an unsupported 6-cation-layer ZrO<sub>2</sub> (-111) slab cleaved from the monoclinic P21/c phase (bare, doped with 1 N for O and 1 F for O per 44 Å² cell, dopants in the second cation layer) was studied in LDA on r2SCAN+rVV10 geometries (remark: not checked against measurements), where its energy of solution of N from HF and NH<sub>3</sub>, releasing H<sub>2</sub>O equals 1.449 eV per N and its change in vacuum-level offset upon doping (face nearer the dopants minus far face) equals 0.08 eV.
Within PBEsol on r2SCAN+rVV10 geometries, a free-standing (101) film of 6 cation layers cut from tetragonal (P42/nmc) Hf0.5Zr0.5O2 (indexed on a 3.6 × 3.6 × 5.2 Å cell, Hf and Zr in alternate planes, with 2 H2O taken up on each face, doped with 2 N for O and 1 O vacancy per 45 Å² cell, dopants in the second cation layer at the face with the higher vacuum level before doping) (remark: not checked against measurements; includes a lasting rearrangement of the host) is found to have a ΔE<sub>sol</sub> (reactant NH<sub>3</sub>, product H<sub>2</sub>O) of 2.361 eV per N.